HSE run on Ga_Si near the Si₃N₄/Al₀.₂₅Ga₀.₇₅N polar-face interfaces, 5.0 Å into the amorphous Si3N4 from interface 2, the N face, (000-1), of Al0.25Ga0.75N against Si3N4, at a site bonded to 4 N (remark: one site in one model) finished: net spin polarization N↑ − N↓ in charge state 0 = 1 μB, distance from the Ga atom to its nearest bonded neighbor, N, in the 0 charge state = 1.898 angstrom, intrinsic atomic orbital (IAO) partial charge of Ga in charge state 0 = 0.93 e, largest atomic Hirshfeld spin population, on N, charge state 0 = 0.54 μB
HSE06 at r2SCAN's lattice run on tetragonal STO (I4/mcm), nearest-neighbor V_O–Hᵢ pair, charge +1, Cs but nearly C2v symmetry, local vibrational mode: the 3rd highest of 3, a bend or wag of H across its bonds to Ti and Ti (remark: the perfect host has unstable modes in r2SCAN; the H fills the vacancy; may lie within the host's longitudinal optical band) finished: ω_harm (70-site cell, 1 k-point) = 877 cm-1
r²SCAN run on amorphous Ga-Zn oxide (Ga:Zn = 5:1), O atom (bonded to 2 Ga and 2 Zn at 1.85 to 2.13 Å), defect-free, quenched sample 6 (remark: such values missed their lab check; a learned potential made the glass) finished: ¹⁷O NMR quadrupolar coupling parameter C_Q = 3.66 MHz, asymmetry parameter of the nuclear quadrupole interaction = 0.74
ωB97M-V/SMD//B3LYP-D4 run on Si–Ge bond cleavage in Si(GeH₃)₃-GeH₃ (a cluster model of SiGe) by HF together with H₃O⁺ in aqueous solution, reactants plus 3 explicit H2O, preformed etchant complex conc. 1 M, direct non-adduct route (remark: this method missed its lab check; ωB97M-V's barriers for Ge and SiGe are far above those from measured etch rates) finished: gas-phase electronic energy component of the Gibbs free energy of activation at 25 °C = 183.1 kJ/mol, continuum solvation correction ΔΔG_solv to the free-energy barrier at 25 °C = -100.4 kJ/mol, ZPE correction to the activation free energy at 25 °C = 7.0 kJ/mol, thermal enthalpy correction to ΔG‡ (excluding ZPE) at 25 °C = 1.2 kJ/mol, −TΔ‡S (25 °C) = 52.5 kJ/mol
r²SCAN run on amorphous phase of In-Ga-Zn-O with 1:1:4 cation stoichiometry, O atom (bonded to 1 Ga and 2 Zn; 1.81 Å from the defect) at interstitial H (charge +1; as a hydroxyl; nearest metals Zn at 2.3 Å, Ga at 2.6 Å, Ga at 2.7 Å, In at 2.9 Å and Zn at 2.9 Å) (remark: not checked against measurements; a learned potential made the glass; without the cell's charged background, about 0.2 eV higher per unit of positive charge; with the core hole its sign may differ) finished: O 1s binding energy shift without final-state effects, relative to the O average in the defect-free film = 0.18 eV, initial-state oxygen 1s core-electron binding energy minus that of the same atom without the defect = 0.46 eV
RPBE + transition-state theory with a kT/h prefactor run on O vacancy near the SiO₂ interface on the polar faces of 4H-SiC (model 3), 0.6 Å into the amorphous SiO2 from interface 2, the C face, (000-1), of 4H-SiC against SiO2, total charge 0, reaction: Si-C + HF → Si-F + H-C (remark: one path at one site in one model; may include a change elsewhere in the stack; not checked against measurements) finished: log10 of the zero-point-energy-corrected forward reaction frequency in Hz (s⁻¹) at 125 °C = -18.1, log10 of the zero-point-energy-corrected forward reaction frequency in Hz (s⁻¹) at 400 °C = -5.2, decadic logarithm of the ZPVE-corrected rate constant of the reverse reaction in s⁻¹ at 125 °C = -27.0, decadic logarithm of the ZPVE-corrected rate constant of the reverse reaction in s⁻¹ at 400 °C = -10.5
r²SCAN run on amorphous phase of In-Ga-Zn-O with 10:1:1 cation stoichiometry, O atom (bonded to 3 In and 1 Zn; 2.80 Å from the defect) at interstitial H (charge -1; as H on metal; nearest metals Ga at 1.6 Å, In at 2.9 Å, In at 3.1 Å, Zn at 3.2 Å and In at 3.3 Å) (remark: not checked against measurements; a learned potential made the glass; the structure isn't a minimum in HSE06; usually not the lowest form at this charge; without the cell's charged background, about 0.2 eV higher per unit of positive charge; with the core hole its sign may differ) finished: O 1s binding energy shift without final-state effects, relative to the O average in the defect-free film = 0.30 eV, initial-state oxygen 1s core-electron binding energy minus that of the same atom without the defect = 0.03 eV
HSE run on β-Si3N4 (P63/m), C on Si's site next to C on Si's site, in its lowest form at each charge (remark: not checked against measurements) finished: ΔE_form at ε_vol = -1.5% (hydrostatic), q = -2, EF at VBM = -200 meV, ΔE_form at ε_vol = +1.5% (hydrostatic), q = -2, EF at VBM = 178 meV, E_form(ε_biax = -2%) − E_form(ε_biax = 0), (001) plane, q = -2, EF = EV = -811 meV, E_form(ε_biax = +2%) − E_form(ε_biax = 0), (001) plane, q = -2, EF = EV = 653 meV, change in defect formation energy at -1% strain under uniaxial stress along [100] for charge state -2, most favorable orientation, Fermi level at the VBM = -230 meV, change in defect formation energy at +1% strain under uniaxial stress along [100] for charge state -2, most favorable orientation, Fermi level at the VBM = 32 meV
PBEsol on r2SCAN geometries run on RhAl (rhodium aluminide) (Pm3̄m), vacancy-mediated migration of Co, Rh-site substitutional–vacancy pair, vacancy also on the Rh site (remark: not checked against measurements; an upper bound; activation energies built on it missed their lab check) finished: migration energy for three-dimensional diffusion = 3.56 eV, highest saddle-point energy for solute jumps, relative to the most stable solute–vacancy pair = 3.54 eV
HSE run on 4H-silicon carbide, nearest-neighbor B_C–Mg_Si pair, 4H polytype, charge 0, spin 1/2, on the hexagonal site of Si and the quasi-cubic site of C, about C1 symmetry, nucleus: Si with 4 C at 1.86 to 1.89 Å, 1.86 Å from the atom with the most spin, the lower in isotropic coupling's size of 2 such (remark: this charge is never the stable one) finished: net unpaired spin inside the atomic Voronoi polyhedron = 0.001 electrons, s-orbital spin population in the atom's PAW sphere = -0.003 electrons, net p-electron spin within the atom's projector augmented-wave sphere = -0.007 electrons, d-orbital spin population in the atom's PAW sphere = 0.009 electrons
RPBE//rev-vdW-DF2 run on reaction Ni(Me-amd)* → Ni* + Me-amd* on Si-terminated NiSi2(111) precovered with 15.6 Ni per nm², 1.15 nm² cell, Me-amd: N,N'-dimethylacetamidinate (remark: the saddle has no imaginary mode on a rigid slab) finished: forward activation barrier from the adsorbed reactant = 0.62 eV, ETS − E(separately adsorbed products) = 0.41 eV
r2SCAN+rVV10 run on LaF₃(0001), ligand transfer F* + SiF2Cl2 → Cl* + SiF3Cl, which hands Cl to a top La atom (originally bonded to 9 F), 1.33 nm^2 surface supercell (remark: this method missed its lab check on barriers; a higher saddle may lie on the way; a more strongly bound state lies off this path; other bonds change too) finished: maximum energy climb along the path through desorption, from any state to a later one = 0.55 eV
LDA on r2SCAN+rVV10 geometries run on unsupported (110) nanosheet of 10 cation layers taken from cubic rock-salt AlN (Fm-3m), 2×2 surface unit cell, area 46 Å², H₂O adsorbed on both sides, 2 on each (remark: not checked against measurements; sensitive to the arrangement of H) finished: magnitude of the vacuum-level offset between the two faces = 0.00 eV
HISS run on wurtzite ZnO (P63mc), C on O's site, net spin 3 μB at charge +1 and 2 μB at charge 0 (remark: one charge is never the lowest (negative U); such values missed their lab check) finished: vertical emission energy for radiative electron capture at charge state +1 = 0.56 eV, vertical defect-to-conduction-band transition energy, initial charge 0 = 2.49 eV, classical (Franck-Condon) emission energy for radiative hole capture at charge 0 = 0.97 eV, vertical optical transition energy for hole ionization at q = +1 = 2.90 eV
HSE run on zinc-blende GaP (F-43m), Mg on Ga's site next to O on P's site, charge -1, spin 1/2, about Cs symmetry, nucleus: Mg with 1 O at 2.00 Å and 3 P at 2.53 to 2.54 Å, part of the defect, 3.41 Å from the atom with the most spin finished: ²⁵Mg quadrupolar coupling constant CQ = -9.61 MHz, nuclear quadrupole coupling asymmetry η = 0.06, net unpaired spin inside the atomic Voronoi polyhedron = 0.041 electrons, s-orbital spin population in the atom's PAW sphere = 0.001 electrons, net p-electron spin within the atom's projector augmented-wave sphere = 0.002 electrons
B2GP-PLYP-D3(BJ)//ωB97X-D3(BJ) run on gaseous V(NtBu)F3, name: (tert-butylimido)trifluorovanadium (remark: not checked against measurements; the double hybrid and the other functionals disagree; the ion is at best metastable) finished: adiabatic ionization energy (AIE) = 11.32 eV